Simulation summary

formula  system  functional  remark  shortest bond from adsorbate Mo to surface B [Å]  shortest bond from adsorbate C to surface B [Å]  shortest bond from adsorbate N to surface B [Å]  longest Mo-N bond length within the adsorbate [Å]  longest C-N bond length within the adsorbate [Å]
Mo(CH3NCH2)(N(CH3)2)3 adsorbed on Mo(110) precovered with 24.0 B per nm²  1.75 nm² cell  rev-vdW-DF2  the search may have missed a lower arrangement of the layer  2.32  1.59  1.51  2.37  1.48